First-principles data

formula  case  theory  remark  result
amorphous In-Ga-Zn-O (In:Ga:Zn = 1:4:1)  Ga atom (neighbours O at 1.79, 1.89, 1.95, 2.04 and 2.18 Å; nearest metal Ga at 2.96 Å; 2.4 Å from the defect) at interstitial H (charge +1; as a hydroxyl; nearest metals Ga at 2.4 Å, Ga at 2.5 Å, Ga at 2.6 Å, Ga at 2.6 Å and In at 2.7 Å)  DFT (r2SCAN)  such values missed their lab check; a learned potential made the glass  nuclear quadrupole coupling constant C_Q of ⁷¹Ga -22.7 MHz; electric-field-gradient (EFG) asymmetry η 0.74
amorphous In-Ga-Zn oxide (In:Ga:Zn = 1:1:4)  Ga atom (bonded to 4 O at 1.82 to 1.87 Å) (the 2nd highest in coupling of 3 such), defect-free, quenched sample 2  HSE06 on r2SCAN geometries  such values missed their lab check; a learned potential made the glass  nuclear quadrupole coupling constant C_Q of ⁷¹Ga 16.8 MHz
amorphous In-Ga oxide (In:Ga = 1:5)  Ga atom (bonded to 4 O at 1.85 to 1.91 Å), defect-free, quenched sample 1  HSE06 on r2SCAN geometries  such values missed their lab check; a learned potential made the glass  nuclear quadrupole coupling constant C_Q of ⁷¹Ga -22.2 MHz
low-density amorphous InGaZnO$_{4}$ (5.24 g/cm³)  Ga atom (bonded to 5 O at 1.88 to 2.09 Å), sample 1, generated by quenching, no defect introduced  HSE06 on r2SCAN geometries  such values missed their lab check; a learned potential made the glass; the sign means little, as η is near 1  nuclear quadrupole coupling constant C_Q of ⁷¹Ga 27.2 MHz
non-crystalline Ga$_{2}$O$_{3}$  Ga atom (bonded to 5 O at 1.82 to 2.10 Å), sample 2, generated by quenching, no defect introduced  r2SCAN with semicore states  such values missed their lab check; a learned potential made the glass  nuclear quadrupole coupling constant C_Q of ⁷¹Ga 15.1 MHz
amorphous GaZnO_x (Ga/Zn = 1/1)  Ga atom (bonded to 4 O; 3.76 Å from the defect) at an O vacancy holding one H (charge +1; as H on metal; the missing O was bonded to 2 Ga and 1 Zn; nearest metals Zn at 1.9 Å, Ga at 2.1 Å, Ga at 2.2 Å, Ga at 3.2 Å and Zn at 3.2 Å)  DFT (r2SCAN)  such values missed their lab check; a learned potential made the glass  nuclear quadrupole coupling constant C_Q of ⁷¹Ga -13.8 MHz; electric-field-gradient (EFG) asymmetry η 0.80
amorphous In-Ga-Zn-O (In:Ga:Zn = 1:3:6)  Ga atom (neighbours O at 1.84, 1.87 and 1.91 Å; H at 1.57 Å; nearest metal Ga at 2.98 Å; 1.57 Å from the defect) at interstitial H (charge -1; as H on metal; nearest metals Ga at 1.6 Å, In at 2.4 Å, Zn at 2.9 Å, Ga at 2.9 Å and Ga at 3.0 Å)  DFT (r2SCAN)  such values missed their lab check; a learned potential made the glass; usually not the lowest form at this charge  nuclear quadrupole coupling constant C_Q of ⁷¹Ga 19.4 MHz; electric-field-gradient (EFG) asymmetry η 0.72
amorphous In-Ga-Zn-O (In:Ga:Zn = 1:1:2)  Ga atom (bonded to 5 O; 3.00 Å from the defect) at interstitial H (charge +1; as a hydroxyl; nearest metals Zn at 2.6 Å, In at 2.6 Å, In at 2.8 Å, Zn at 2.8 Å and Ga at 3.0 Å)  LAK on r2SCAN geometries  such values missed their lab check; a learned potential made the glass  nuclear quadrupole coupling constant C_Q of ⁷¹Ga -10.5 MHz
amorphous In-Ga-Zn oxide (In:Ga:Zn = 1:3:2)  Ga atom (bonded to 4 O; 2.82 Å from the defect) at interstitial H (charge -1; as H on metal; nearest metals Zn at 1.7 Å, In at 1.8 Å, Ga at 2.8 Å, In at 3.2 Å and Zn at 3.2 Å)  LAK on r2SCAN geometries  such values missed their lab check; a learned potential made the glass; the structure isn't a minimum in HSE06; usually not the lowest form at this charge; the sign means little, as η is near 1  nuclear quadrupole coupling constant C_Q of ⁷¹Ga -10.1 MHz
amorphous In-Ga-Zn-O (In:Ga:Zn = 2:1:2)  Ga atom (neighbours O at 1.85, 1.89 and 1.94 Å; H at 1.54 Å; nearest metal Ga at 2.99 Å; 1.54 Å from the defect) at an O vacancy holding one H (charge +1; as H on metal; the missing O was bonded to 1 In and 2 Ga; nearest metals Ga at 2.1 Å, Ga at 2.4 Å, In at 2.7 Å, Zn at 3.2 Å and Zn at 3.2 Å)  LAK on r2SCAN geometries  such values missed their lab check; a learned potential made the glass; the sign means little, as η is near 1  nuclear quadrupole coupling constant C_Q of ⁷¹Ga -26.0 MHz; electric-field-gradient (EFG) asymmetry η 0.94
amorphous Ga-Zn oxide (Ga:Zn = 5:1)  Ga atom (bonded to 5 O; 2.67 Å from the defect) at interstitial H (charge +1; as a hydroxyl; nearest metals Ga at 2.3 Å, Ga at 2.4 Å, Zn at 2.4 Å, Ga at 2.7 Å and Ga at 2.8 Å)  HSE06 on r2SCAN geometries  such values missed their lab check; a learned potential made the glass  nuclear quadrupole coupling constant C_Q of ⁷¹Ga -17.4 MHz
amorphous In-Ga oxide (In:Ga = 1:2)  Ga atom (neighbours O at 1.84, 1.85 and 1.87 Å; H at 1.56 Å; nearest metal Ga at 2.96 Å; 1.56 Å from the defect) at an O vacancy holding two H (charge 0; as two H on metals; the missing O was bonded to 4 Ga; nearest metals Ga at 1.6 Å, Ga at 2.1 Å, Ga at 2.3 Å, Ga at 2.3 Å and Ga at 3.2 Å)  HSE06 on r2SCAN geometries  such values missed their lab check; a learned potential made the glass  nuclear quadrupole coupling constant C_Q of ⁷¹Ga -16.5 MHz; electric-field-gradient (EFG) asymmetry η 0.45
amorphous In-Ga-Zn-O (In:Ga:Zn = 2:2:1)  Ga atom (bonded to 4 O at 1.80 to 1.84 Å), sample 4, generated by quenching, no defect introduced  LAK on r2SCAN geometries  such values missed their lab check; a learned potential made the glass  nuclear quadrupole coupling constant C_Q of ⁷¹Ga 13.3 MHz
amorphous In-Ga-Zn oxide (In:Ga:Zn = 2:3:1)  Ga atom (with a share of the trapped electrons; neighbours O at 1.93, 1.95 and 1.99 Å; nearest metal Zn at 2.51 Å; 1.77 Å from the defect) at an O vacancy holding one H (charge -1; as H on metal; the missing O was bonded to 1 In, 2 Ga and 1 Zn; nearest metals Zn at 1.5 Å, Ga at 1.8 Å, Ga at 2.1 Å, Zn at 2.6 Å and In at 3.6 Å)  HSE06 on r2SCAN geometries  such values missed their lab check; a learned potential made the glass; metals trap two of the electrons, and in HSE06 such forms are almost never as stable as charge +1  nuclear quadrupole coupling constant C_Q of ⁷¹Ga -28.3 MHz; electric-field-gradient (EFG) asymmetry η 0.10
amorphous InGaO_x (In/Ga = 1/1)  Ga atom (bonded to 4 O at 1.84 to 1.90 Å) (the higher in coupling of 2 such), sample 1, generated by quenching, no defect introduced  HSE06 on r2SCAN geometries  such values missed their lab check; a learned potential made the glass  nuclear quadrupole coupling constant C_Q of ⁷¹Ga -8.5 MHz
amorphous GaZnO_x (Ga/Zn = 1/5)  Ga atom (bonded to 4 O; 3.97 Å from the defect) at an O vacancy holding one H (charge -1; as H on metal; the missing O was bonded to 4 Zn; nearest metals Zn at 1.8 Å, Zn at 1.8 Å, Zn at 2.2 Å, Zn at 2.7 Å and Zn at 3.3 Å)  DFT (r2SCAN)  such values missed their lab check; a learned potential made the glass; metals trap two of the electrons, and in HSE06 such forms are almost never as stable as charge +1  nuclear quadrupole coupling constant C_Q of ⁷¹Ga -16.8 MHz; electric-field-gradient (EFG) asymmetry η 0.12